When PtPdCaGe₂ (P4/nmm, #129) is calculated with r2SCAN, the shear modulus is 26.8 GPa, the Young's modulus is 74.3 GPa, the Poisson ratio is 0.39, the density is 8.60 g/cm³, the hydrostatic bulk modulus is 110 GPa and the universal anisotropy index is 1.3.
We ran r2SCAN on Nb₃Zr₂Ge₄ (P2₁/c, #14) and found that its plasma frequency is 3.18 eV, its rms Fermi velocity is 4.48 ×10⁵ m/s, its resistivity times mean free path is 22.8 ×10⁻¹⁶ Ω m², its lowest plasma frequency is 2.98 eV, its highest plasma frequency is 3.44 eV and its resistivity times mean free path along best axis is 20.1 ×10⁻¹⁶ Ω m².
We ran r2SCAN on Ti2Pt2GeSi (Pm) and found that its bulk modulus is 173 GPa.
We ran r2SCAN on Ga₆PtRh₅ (Immm, #71) and found that its nearest neighbours (Rh–Ga) is 2.59 Å and its nearest neighbours (Pt–Ga) is 2.66 Å.
We ran r2SCAN on AcCuIrO5 (P-1) and found that its energy above hull is 17 meV/atom, its cohesive energy is 5.36 eV/atom, its density is 9.25 g/cm³ and its formation energy with spin-orbit coupling is -1.773 eV/atom.
We ran r2SCAN+rVV10 on InK₂RbCl₆ (R3, #146) and found that its volume is 31.8 Å³/atom.
When NO₂AsF₆ (C2/m, #12) is calculated with r2SCAN+rVV10, the electrons per atom (filled shells, O 2p) is 3.9, the band centre from the valence band top (filled shells, O 2p) is -6.45 eV, the electrons per atom (filled shells, F 2p) is 5.6 and the band centre from the valence band top (filled shells, F 2p) is -1.70 eV.
We ran r2SCAN on Y₂LaS₄ (Cmcm, #63) and found that its elastic constant (C44) is 31.3 GPa, its elastic constant (C55) is 38.9 GPa and its elastic constant (C66) is 57.2 GPa.
We ran r2SCAN on CdTcO4Br (C2/m) and found that its electron mass (along b) is 2.5 m_e, its electron mass (at 9° from [101]) is 5.7 m_e and its electron mass (at 5° from [10−1]) is 11 m_e.
We ran r2SCAN on VSrKO₄ (Pnma, #62) and found that its hole mass (along b) is 1.9 m_e, its hole mass (along c) is 2.1 m_e and its hole mass (along a) is 10 m_e.
When ErAuIn (P-62m) is calculated with r2SCAN, the field gradient Vzz (In) is -6.66 ×10²¹ V/m², the field gradient's asymmetry (In) is 0.54, the quadrupole coupling size (In) is 124 MHz and the highest NQR line (In) is 20.2 MHz.
When HfGe(BO3)2 (R-3) is calculated with r2SCAN, the mean Bader basin volume (Ge) is 14.6 Å³, the mean Bader basin volume (Hf) is 9.9 Å³, the mean Bader basin volume (B) is 1.6 Å³ and the mean Bader basin volume (O) is 14.0 Å³.
When Ni5ZnGa2 (I4/mmm) is calculated with r2SCAN, the width of hyperbolic range is 0.00 eV and the mean interband ε2 from 800 to 2500 nm is 32.
When ordered AuIn₁.₅Al₀.₅ (P4̄m2, #115) is calculated with r2SCAN, the absorption of a small sphere in water (400 to 700 nm) is 10 μm²/μm³ and the absorption of a small sphere in water (700 to 1350 nm) is 5.3 μm²/μm³.
We ran r2SCAN+rVV10 on C₅H₁₀CuO₆ (P2₁, #4) and found that its nearest neighbours (H–O) is 0.96 Å, its nearest neighbours (H–C) is 1.09 Å, its nearest neighbours (C–O) is 1.25 Å, its nearest neighbours (C–C) is 1.52 Å and its nearest neighbours (Cu–O) is 1.93 Å.
When TcGaCa₂O₆ (P2₁/c, #14) is calculated with r2SCAN, the mean Bader charge (Ca) is 1.60 e, the mean Bader charge (Ga) is 2.02 e, the mean Bader charge (Tc) is 2.31 e and the mean Bader charge (O) is -1.26 e.